DFT results

SiGe3Cl8 in Pm | HSE06+D3 | mean Si–neighbor distance (2 nearest neighbors): 2.033 Å | mean Ge–neighbor distance (2 nearest neighbors): 2.140 Å